Calculated properties

compound, system, functional, remark, interatomic Cl-C distance in the activated complex (bond cleaved by the reaction) [Å], lower bound on the imaginary frequency of the first-order saddle point [cm⁻¹]
(0001)-oriented titanium with a clean surface, "etch step CH3Cl(g) → CH3 (on 3 Ti) + Cl (on 3 Ti) (CH3Cl breaking its C-Cl bond), surface area of 1.19 nm² per cell", r²SCAN+rVV10, r2SCAN+rVV10's magnetism here may be an artefact; the saddle may be that of another motion, 1.84, 33